Computed values

GFN1-xTB (tight binding) gives GeSi7C8 (R3m) a theoretical smallest direct gap of 2.884 eV.

TPSS gives RbLiTa2O6 (Amm2) a theoretical smallest direct gap of 3.039 eV.